Simulation summary

| Formula | Symmetry | Method | Energy relative to the Pbcn phase [meV atom⁻¹] |
|---|---|---|---|
| high-temperature clinoenstatite (MgSiO3) | C2/c | rigid-ion Morse (force field) | -3.67 |